First-principles data

Q: What does r2SCAN give for CuLa$_{4}$Pd$_{12}$ (space group Im-3m)?
A: The bulk elastic modulus is 121 GPa.

Q: What does r2SCAN+U give for BaCa2VF8 (space group P2/m)?
A: The modulus of the calcium nuclear quadrupole coupling e²Qq/h is 2.47 MHz, the maximum calcium nuclear quadrupole resonance (NQR) frequency is 0.519 MHz, the principal EFG component V$_{zz}$ at the V site is -1.15 ×10²¹ V/m², the asymmetry parameter η of the V EFG tensor is 0.12, the modulus of the vanadium nuclear quadrupole coupling e²Qq/h is 1.44 MHz and the maximum vanadium nuclear quadrupole resonance (NQR) frequency is 0.308 MHz.

Q: What does r2SCAN+rVV10 give for AuKTe$_{3}$ (space group C2/c)?
A: The electron band mass is 0.49 m0.

Task: estimate the r2SCAN+rVV10 shifted to the HSE06 gap result for CdS (space group R3m).
Answer: theoretical energy difference ΔE (absorption onset minus band gap) 0.02 eV, direct absorption onset at α = 10 μm⁻¹ 3.46 eV, α$_{dir}$(589 nm) 0.00 per μm and maximum theoretical PV efficiency for a 0.5-micrometer-thick absorber (direct absorption only) 18.0 %